Computed values

Within DFT-HSE06, monoclinic In6Bi3Te2Se (space group C2/m) is found to have a formation energy of -0.18 eV per atom.
Ge5STe4 (space group R3m) was studied in DFT-r2SCAN, where its formation energy equals 0.01 eV per atom.
Within DFT-r2SCAN, rhombohedral Pb4SnSTe4 (space group R-3m) is found to have a formation energy of -0.48 eV per atom.
Within DFT-PBEsol, tetragonal MoPt2Ag (space group P4/mmm) is found to have a formation energy of -0.25 eV per atom.